Crystal; Symmetry; Theory; D(E) averaged from about 0.2 eV below to about 0.2 eV above EF [states/eV per atom]; Average Fermi velocity [10⁵ m/s]; VRH shear modulus G [GPa]; E_Hill [GPa]; Elastic stiffness coefficient c11 [GPa]; Elastic stiffness coefficient c12 [GPa]
tetragonal Ti2ZnGa; P4/mmm; DFT-HSE06; 0.613; 3.475; 52.21; 137.1; 193.7; 69.90